[r2SCAN] tetragonal Th2N2Te(001) slab (I4/mmm), a half layer of Te termination above Th, from the bulk band edges: ionization potential = 5.95 eV
[r2SCAN] CuS2 (Pa-3), (210) surface, ending in half a plane of S over half a plane of Cu, half a plane of S and S: work function Φ = 5.40 eV
[r2SCAN] monoclinic Cu5V2O10(10-2) slab (P21/c), 0.5 O (out of 2 O) termination above Cu (out of Cu2O), a half layer of O, Cu, O, a half layer of O, CuO (out of Cu2O), 1.5 O (out of 2 O) and VO, from the bulk band edges: electron affinity (EA) = 5.22 eV
[r2SCAN] Ba2Cu(PO4)2 (C2/m), (20-1) surface, ending in Ba over O: m_loc of the uppermost Cu sites = 0.69 μB
[r2SCAN+rVV10] orthorhombic BaSeS (Cmcm): convex hull distance ΔE_hull = 55 meV atom⁻¹, cohesive energy per atom = 4.29 eV atom⁻¹, calculated density = 4.56 g/cm³
[r2SCAN with HSE06 band edges] perovskite bismuth indate (Pna21), Cl_O, Wyckoff position 4a (0.17, 0.16, 0.23): E_ZPL (hole capture, initial charge 0) = 3.23 eV, lattice reorganization energy λ (h⁺ capture, initial q = 0) = 1.34 eV, mean phonon energy Eph for capture of a hole by the 0 charge state = 35 meV, lower-bound Huang-Rhys factor for capture of a hole by the defect with charge 0 = 37.9, classical NMP hole-capture barrier (initial charge state 0) = 0.67 eV, PL band maximum ħω_max for radiative capture of a VBM hole in charge state 0 = 1.90 eV
[HSE06] monoclinic Ca2ScSbO6 (P21/c), Ca_Sc (remark: further charges may be stable): charge-state transition level (1+/1-) referenced to the VBM = 0.68 eV, charge-state transition level (1+/1-) under the CBM = 5.11 eV
[HSE06] Dy4B4O11F2 (C2/c), (20-1) surface, ending in BOF over O, from the bulk band edges (remark: 4f levels left out): electron affinity (EA) = 1.12 eV